Simulation summary

HSE06 ΔSCF gives a Hf atom (bonded to 5 O at 1.96 to 2.31 Å and 1 Hf at 3.63 Å; 2.1 Å from the defect's centre; 0.9 Å into the amorphous HfO2 from the interface) at an O vacancy (charge 0; 2.7 Å into the amorphous HfO2 from the interface) in a stack of bilayer of a-HfO2 on top of a-SiO2 (remark: atoms' shifts narrowly missed their lab check; one small model of the interface; the frozen core made Hf's shifts 21% too large in test molecules) a Hf 4f core-electron binding energy shift (ΔCEBE), zeroed at the interior average of the amorphous HfO2 film without the defect of -0.86 eV.
r2SCAN+rVV10//rev-vdW-DF2 predicts that the reaction Ir(acac)(CO)2(g) + 3 H2O(g) → Ir(s) + 7 CO(g) + 13/2 H2(g) (acac: acetylacetonate) (remark: this method missed its lab check, putting depositions too far uphill) has an E_elec(products) − E_elec(reactants) of 10.49 eV, a free energy of reaction, ΔGr, at 200 °C and a partial pressure of 1 bar for each gas of 2.66 eV, a free energy of reaction, ΔGr, at 300 °C and a partial pressure of 1 bar for each gas of 1.37 eV and a free energy of reaction, ΔGr, at 400 °C and a partial pressure of 1 bar for each gas of 0.07 eV.
rev-vdW-DF2 predicts that the surface reaction TiCl4_ads + H_ads → TiCl3_ads + HCl_ads on Si-terminated C54-TiSi2(111) (remark: this method puts whole depositions too far uphill) has a ΔEr (each adsorbed species calculated separately) of 0.98 eV.
CCSD(T)//ωB97X-D3(BJ) predicts that gaseous ScHEt2 (name: diethylhydridoscandium) (remark: not checked against measurements) has a vertical ionization potential of 8.44 eV, an IE_ad of 7.64 eV, an adiabatic EA (anion rearranges during geometry optimization) of 0.48 eV and a vertical detachment energy of the rearranged anion of 0.86 eV.
HSE06 on r2SCAN+rVV10 geometries predicts that a polar o-phase (Pca21) HfO2 (001) film with 6 layers of metal ions and vacuum on both sides (polar axis c, with 1 × (NH2⁻ added on the positive face and H⁺ added on the negative face) per 26 Å² cell) (remark: not checked against measurements) has an E_surf (mean of both faces, relative to the crystal and free NH3 at 0 K) of 1.42 J/m^2, a relative energy ΔE taking the bulk m-phase (P21/c) and isolated NH3 at 0 K as zero of 460.0 meV per cation and a bulk energy difference ΔE, parent phase minus monoclinic (P21/c) phase of 72.4 meV per cation.
rev-vdW-DF2 predicts that Al2(NiPr2)2H4 sublimation (molecular crystal, space group C2/c, 2 formula units per primitive cell) (remark: this method missed its lab check on differences between like compounds) has a vibrational zero-point energy of the vapour relative to the solid of -2.3 kJ mol⁻¹.
r2SCAN meta-GGA predicts that a Zn atom (bonded to 5 O; 3.25 Å from the defect) at interstitial H (charge -1; as H on metal; nearest metals Ga at 1.6 Å, In at 2.1 Å, In at 2.7 Å, Zn at 3.3 Å and In at 3.4 Å) in non-crystalline InGaZnO4 (remark: not checked against measurements; a learned potential made the glass; usually not the lowest form at this charge; without the cell's charged background, about 0.2 eV higher per unit of positive charge; with the core hole its sign may differ) has an initial-state Zn 1s core-level binding energy shift relative to the Zn average in the defect-free film of -0.07 eV and an initial-state Zn 1s core-level binding energy shift relative to the same atom in the defect-free structure of 0.13 eV.
PBE0-D3(BJ)/SMD//B3LYP-D4 with no outer waters gives the aqueous conversion of [Cu(H2NSO3)(H2O)5]⁺ (octahedral, doublet, ligand bound by 1 amide N) to [Cu(H2NSO3)(H2O)4]⁺ (square pyramidal, doublet, ligand bound by 1 amide N) (balanced by liquid water; ligand, in any protonation state: sulfamate) (remark: not checked against measurements) a standard-state Gibbs free energy change (25 °C) of 2.8 kJ mol⁻¹.
r2SCAN+rVV10 gives the etch step (*O)2SiF2 + HCl(g) → (*O)SiClF2 + *OH (HCl breaking the Si-O back bond) on hydroxylated (0001) surface of α-quartz SiO2 with 9.7 geminal silanol groups nm⁻² (1.44 nm² cell) a length of the Si–Cl bond formed in the reaction, in the product geometry of 2.03 angstrom and a length of the O–H bond formed in the reaction, in the product geometry of 0.96 angstrom.
RPBE//r2SCAN+rVV10 predicts that the reaction NH2(g) + H* → NH3(g) (abstraction by a radical) at a surface Si atom on 4H-SiC(11-20) covered with H (1.07 nm² cell) (remark: not checked against measurements) has a binding energy before reaction (negative if bound) of 0.00 eV, a reaction energy from separated reactants to separated products of -1.06 eV, an E_rxn with the gaseous product still adsorbed, relative to the separated reactants of -1.04 eV and a desorption energy E_des (gaseous product) of -0.02 eV.
r2SCAN meta-GGA predicts that Al on Ga's site next to Si on Ga's site in beta-Ga2O3 (C2/m) (charge +1, on the Ga site with 6 O at 1.94 to 2.07 Å and the Ga site with 4 O at 1.84 to 1.87 Å) (remark: such values missed their lab check) has an O 1s XPS binding energy shift from the pristine host (initial-state approximation, one atom 0.9 Å away from the defect center) of 0.32 eV, an O 1s ΔBE (initial state, defective minus perfect crystal, 2-atom average at 2.1 Å from the defect center) of 0.07 eV, an O 1s XPS binding energy shift from the pristine host (initial-state approximation, one atom 2.2 Å away from the defect center) of 0.70 eV, an initial-state O 1s core-level binding energy shift relative to the pristine crystal, averaged over 2 atoms at 2.8 Å from the defect center (lower value of 2 inequivalent site types at that distance) of 0.30 eV, an oxygen 1s initial-state chemical shift in binding energy, referenced to the perfect lattice and averaged over the 2 atoms in the higher-valued of 2 distinct sets lying 2.8 Å from the centre of the defect of 0.85 eV and an initial-state ΔEB(O 1s), defective minus perfect crystal, for a single atom 3.5 Å from the defect centre (lower signed value of 2 site types there) of 0.12 eV.
r2SCAN meta-GGA predicts that an O atom (bonded to 2 In and 2 Zn at 2.01 to 2.13 Å) in amorphous mixed oxide of indium, gallium and zinc in the atomic proportions 5:1:6 (defect-free, quenched sample 1) (remark: such values missed their lab check; a learned potential made the glass; the sign means little, as η is near 1) has a nuclear quadrupole coupling constant C_Q of ¹⁷O of 2.94 MHz and a quadrupolar asymmetry of 0.93.
r2SCAN meta-GGA gives shandite-type Rh3Pb2Se2 (r2SCAN structure) a product of bulk resistivity and electron mean free path for current along a, with constant mean free path of 23.9 ×10⁻¹⁶ Ω m², a ρ₀λ product along c (constant mean free path approximation) of 33.4 ×10⁻¹⁶ Ω m² and a ratio λ/⟨σ⟩ of mean free path to direction-averaged conductivity (constant λ) of 26.4 ×10⁻¹⁶ Ω m².
PBEsol on r2SCAN+rVV10 geometries gives a wurtzite AlN(0001) film sandwiched between two Al(001) electrodes under short-circuit boundary conditions (8 cation planes thick, fcc Al strained to fit the film, abrupt single-domain model) (remark: the same calculation in HSE06 missed its lab check; an electrode reconstructed) an electron injection barrier at the electrode from which the polarization points away of 1.83 eV, a φBn at the interface where P points from the film into the electrode of 1.85 eV, a hole SBH at the interface on the tail side of the polarization vector of 2.39 eV and an EF − EV at the interface that the polarisation points towards of 2.38 eV.
ωB97X-D3(BJ) predicts that gaseous SiMe3(StBu)⁺ (doublet, cation of: (tert-butanethiolato)trimethylsilane) has a Hirshfeld charge q(Si) of 0.42 e, a sum of Hirshfeld atomic charges within each CH3 ligand of 0.00 e, a Hirshfeld charge on the tert-butanethiolato ligand of 0.58 e, a Hirshfeld ρs(Si) of 0.03, a Hirshfeld spin population per CH3 ligand of 0.01 and a Hirshfeld spin population on the tert-butanethiolato ligand of 0.92.
transition-state theory on optB88-vdW//r2SCAN+rVV10 predicts that (cyclopentadienyl)tris(dimethylamido)hafnium adsorbed on a full inhibitor layer of methanesulfonic acid (bound by MeSO3H → CH3SO3* + ½ H2; 6.1 per nm²) on bare tungsten(110) (1.48 nm² cell, gas at 10 Pa) (remark: not checked against measurements; with estimated vibrations) has a log10 of the fractional coverage of physisorbed or chemisorbed intact molecules in equilibrium with the gas at 250 °C, not counting reactions of -6.3.
CCSD(T)//ωB97X-D3(BJ) predicts that the polar dissociation of an isolated CHFBrI molecule to CHBrI⁺ and F⁻ by electron impact (remark: not checked against measurements) has a reaction threshold energy from thermochemistry at 0 K of 9.03 eV.
r2SCAN+rVV10 predicts that N2 adsorbed on bare RuAl(110) (coverage 1.00 per nm², intact) has an adsorption-induced deformation energy of the surface of 0.09 eV, an energy cost of distorting the adsorbate from its free geometry to its adsorbed geometry of 0.03 eV, an interaction energy of the deformed adsorbate and surface of -1.11 eV, a nonlocal dispersion contribution to the adsorption energy of -0.13 eV, a change in zero-point vibrational energy on adsorption of 0.06 eV and a harmonic wavenumber of the highest-frequency adsorbate mode of 2205 1/cm.
HSE06 on r2SCAN+rVV10 geometries predicts that a stack of α-In2Se3-type Ga2Se3 (fourfold side down), α-In2Se3-type Ga2Se3 (fourfold side up) and α-In2Se3-type Ga2Se3 (fourfold side down) (bottom to top) in AbBcA BcAaB AbBcA stacking (sites lettered from the bottom, anions in capitals) (remark: not checked against measurements) has a calculated bandgap energy of 1.61 eV.
LAK on r2SCAN geometries predicts that a Zn atom (neighbours O at 1.94, 1.97, 2.00 and 2.00 Å; nearest metal Ga at 3.05 Å; 2.59 Å from the defect) at interstitial H (charge +1; as a hydroxyl; nearest metals Zn at 2.4 Å, In at 2.4 Å, Zn at 2.6 Å, Ga at 2.7 Å and Zn at 2.9 Å) in amorphous mixed oxide of indium, gallium and zinc in the atomic proportions 2:2:1 (remark: such values missed their lab check; a learned potential made the glass) has a ⁶⁷Zn quadrupole coupling constant (C_Q) of 25.7 MHz and a quadrupolar asymmetry of 0.50.
RPBE + a Boltzmann size-effect model predicts that Ru2B3 (P63/mmc) (averaged over orientations, single crystal with fully diffuse surfaces) (remark: not checked against measurements; its bulk resistivity comes from a calculation that missed its lab check) has a square-wire resistivity at 295 K and 5 nm linewidth of 38.9 μΩ-cm, a square-wire resistivity at 295 K and 10 nm linewidth of 22.4 μΩ-cm, a square-wire resistivity at 295 K and 20 nm linewidth of 14.1 μΩ-cm and a square-wire resistivity at 295 K and 50 nm linewidth of 9.07 μΩ-cm.
PBE0-D3(BJ)/SMD//B3LYP-D4 with no outer waters predicts that the aqueous conversion of [In(NCS)(H2O)5]²⁺ (octahedral, singlet, ligand bound by 1 N) to [In(NCS)(H2O)6]²⁺ (pentagonal bipyramidal, singlet, ligand bound by 1 N) (balanced by liquid water; ligand, in any protonation state: thiocyanate) (remark: not checked against measurements) has a standard-state Gibbs free energy change (25 °C) of 24.8 kJ mol⁻¹.
PBE0-D3(BJ) predicts that the gas-phase reaction Sc(nacnac)3 → Sc(nacnac)2 + nacnac (nacnac: N,N'-dimethyl-2,4-pentanediiminato) has a shortest Sc-N distance to the leaving group in the reactant geometry of 2.232 angstrom, a r_max(Sc–N), leaving ligand, reactant of 2.237 angstrom, a total Wiberg-Mayer bond order to the leaving ligand of 0.81, a Bader charge of the leaving ligand in the reactant of -0.71 e and an electronic dissociation energy to unrelaxed fragments of 548 kJ mol⁻¹.
r2SCAN+rVV10 gives the β-Si3N4(0001) surface bearing 6.0 NH2 and 6.0 NH per nm², with adsorbed NH3 (coverage 0.67 per nm², intact) a net Bader charge of the adsorbate of -0.01 e and an adsorption-induced vacuum level shift of 0.07 eV.